At the HSE level, As25Se65.2Te9.8 glass (remark: a learned potential made the glass) shows a theoretical electronic gap not counting tail states of 1.951 eV.